Mo(110) with 3.6 Br per nm² on its terrace, etch step *MoBr + *Br → MoBr2(g) (the Mo is an adatom, and takes Br from the terrace), 1.12 nm² cell
functional: r²SCAN+rVV10
ΔE_ZPE for the activation barrier: -0.01 eV

Ti/C co-substituted wurtzite Al0.75Sc0.25N (8.33% of cation sites Ti, 8.33% of anion sites C), stress-free, one quasi-random Al32Sc12Ti4C4N44 cell, single domain
functional: r²SCAN+rVV10
remark: not checked against measurements
piezoelectric coefficient e33: 2.59 C/m2
piezoelectric coefficient e31: -0.71 C/m2
piezoelectric coefficient e15: -0.20 C/m2
clamped-film piezoelectric coefficient e31,f: -2.27 C/m2

interstitial hydrogen in amorphous InGaZnO4 quenched at 270 K/ps, 168-atom sample no. 7, Fermi level at the conduction band minimum, against ½H2
functional: r2SCAN
remark: a learned potential made the glass; not checked against measurements
formation energy at the most stable site in charge state +1: -1.21 eV
formation energy at the energetically preferred site for net charge -1, taking only the hydride form for the -1 state: 0.79 eV

silicon nitride, recoiling Si atom, β-Si3N4 structure, bonded to 4 N, 182-atom cell at 0 K, kicked about 3° off the line of one of its bonds, away from that neighbour, 68° from pointing at a bonded neighbour, 87° from the c axis, on a line that passes 1.4 Å from the N atom 4.8 Å ahead, one trajectory after a recoil of 39.1 eV
functional: r²SCAN molecular dynamics
number of nitrogen vacancies remaining: 0.00
number of silicon vacancies remaining: 1
residual misplaced atom count (interstitial, shifted or anti-site): 3
number of replacement atoms (excluding antisites): 0.00
final PKA displacement: 5.8 Å

As substitutional at the Se site of freestanding single-layer 1T-ZrSe2
functional: rev-vdW-DF2
remark: depends on the cell's size; such values missed their lab check
(+2/+1) double donor level above the valence band: -0.41 eV
(+2/+1) double donor level below the conduction band: 0.87 eV
ε(+2/+1) − E_vac: -6.17 eV

amorphous 4:1:1 indium-gallium-zinc oxide, O atom (bonded to 2 In and 2 Ga; 3.36 Å from the defect) at an O vacancy holding one H (charge +1; as H on metal; the missing O was bonded to 2 In and 2 Ga; nearest metals Ga at 1.8 Å, Ga at 2.0 Å, In at 2.3 Å, In at 2.4 Å and Ga at 3.4 Å)
functional: HSE06 on r²SCAN geometries
remark: such values missed their lab check; a learned potential made the glass
NQCC C_Q for ¹⁷O: 4.56 MHz

solid Ru(C5H4F)2 (C5H4F has SMILES Fc1cc[cH-]c1), molecular crystal, space group P21/c, 4 formula units per primitive cell, hypothetical packing copied from the Fe analogue
functional: r²SCAN+rVV10//rev-vdW-DF2
remark: the same calculation in rev-vdW-DF2 missed its lab check on differences between like compounds; melting and decomposition are ignored
common logarithm of the equilibrium vapor pressure in Pa at 25 °C: -2.1
common logarithm of the equilibrium vapor pressure in Pa at 75 °C: 0.5
common logarithm of the equilibrium vapor pressure in Pa at 125 °C: 2.4
temperature at which the vapour pressure of the solid reaches 1 Torr: 391 K

organosilicate glass (SiCOH) with two methyl groups to three Si (modelled as Si27C18O45H54), reaction Si-O + H2S → Si-SH + H-O of one molecule with one Si-O bond, at one 1.62 Å bond picked as typical, with the attacked Si bonded to 4 O, and the leaving O to 2 Si at an angle of 139° to the bond, at the transition state
functional: r²SCAN+rVV10
remark: the glass is a bond-switching model
distance of the departing oxygen atom from the attacked silicon atom: 1.83 Å
r(Si_attacked–S_molecule): 2.53 Å
distance between the S of the molecule and the transferred H: 1.81 Å
interatomic distance between the departing O and the migrating H: 1.07 Å

zinc-blende SiGe (F-43m), interstitial H next to interstitial O, an ordered alloy, charge 0, spin 1/2, about Cs symmetry, nucleus: Si with 4 Ge at 2.38 to 2.40 Å, 2.38 Å from the atom with the most spin
functional: HSE06
remark: this charge is never the stable one; the isotropic part lacks core polarization
smallest-magnitude principal value of the ²⁹Si hyperfine tensor: -21.7 MHz
median-magnitude eigenvalue of A(²⁹Si): -24.9 MHz
largest-magnitude principal component of A(²⁹Si): -37.8 MHz

the product complex of the gas-phase ligand exchange HfF4 + Al(CH3)2Cl → HfClF3 + Al(CH3)2F, singlet
functional: ωB97X-D3(BJ)
entropy relative to the separated reactants at 298 K and 1 bar: -162.6 J/(mol K)
r_F–Al (extra reactant–reactant bond): 1.84 Å
Mayer bond order for the additional inter-reactant F-Al bond: 0.54
overall charge on the first reactant's atoms by Hirshfeld (stockholder) partitioning: -0.02 e

aqueous cleavage of the Si-N bond of Si(NH2)2(OH)-NHSiH3 (a cluster model of silicon nitride) by acetic acid, 3 further explicit waters, etchant at 1 mol/L, associative path
functional: ωB97M-V/SMD//B3LYP-D4
remark: this method missed its lab check
electronic energy of the sixth intermediate relative to the separated reactants (adduct): -81.3 kJ/mol
electronic energy of the seventh transition state relative to the separated reactants (Si-N breaks): -60.5 kJ/mol
electronic energy change from the isolated reactants to the product complex: -116.5 kJ mol⁻¹

wurtzite AlN with Sc on an Al site and O on an N site, paired, at the 180° domain wall on (21-30), an IDB* with a kink every 2½ cells, whose step moves those kinks, charge +1, defect at (0.333, 0.667, 0) and (0.333, 0.667, 0.5) of the non-polar parent's cell, one defect per 82 Å² of wall
functional: PBEsol on r²SCAN+rVV10 geometries
remark: not checked against measurements; uncorrected for its images' field, which can attract the wall
E_b (wall step through the defect, easier direction): 0.548 eV
activation energy for the domain wall to step through the defect (harder direction): 0.684 eV
overall migration barrier of the domain wall past the defect in the easier direction: 1.126 eV
overall activation energy for the domain wall to cross the defect, harder direction: 1.418 eV

ligand redistribution MoOF4(g) + Si2H6(g) → MoH(O)F3(g) + SiH3SiH2F(g)
functional: CCSD(T)//ωB97X-D3(BJ)
remark: not checked against measurements
Δ_rH(298 K): -9.4 kJ mol⁻¹

gas-phase dissociative electron attachment e⁻ + Rh(C5Me5)(cod) → Rh(cod) + C5Me5⁻, cod: 1,5-cyclooctadiene
functional: ωB97M-V//ωB97X-D3(BJ)
remark: not checked against measurements
0 K thermochemical threshold energy: 2.69 eV

amorphous 1:1:4 indium-gallium-zinc oxide, O atom (bonded to 4 Zn; 3.64 Å from the defect) at an O vacancy holding two H (charge +2; as one H on metal and a hydroxyl; the missing O was bonded to 1 Ga and 2 Zn; nearest metals Ga at 1.8 Å, Zn at 1.9 Å, Zn at 2.9 Å, Ga at 3.3 Å and Zn at 3.4 Å)
functional: LAK on r²SCAN geometries
remark: such values missed their lab check; a learned potential made the glass
NQCC C_Q for ¹⁷O: 2.15 MHz

atomic F adsorbed on Al-terminated RuAl(100) precovered with 11.2 F per nm², 1.07 nm² cell
functional: rev-vdW-DF2
remark: the surface itself rearranges; the layer rearranges into a higher form than its reference, and a lower one may exist
q_Bader(ads): -0.92 e
work function change upon adsorption, ΔΦ: 0.10 eV
wavenumber of the stiffest harmonic adsorbate mode: 397 cm-1